Simulation summary

- tetragonal Ba-Sr-Rh-Sn compound BaSrRh2Sn2 (space group P4mm, no. 99): r²SCAN absolute value of the spin moment μ_S at the Rh site (SOC included) 0.18 Bohr magnetons, net spin magnetic moment including spin–orbit interaction 0.44 μB per formula unit